First-principles data

Task: estimate the r²SCAN result for CdZn4SeTe4(100) surface [Imm2, orthorhombic] (thickness t = 8.6 Å).
Answer: ionisation energy 5.59 eV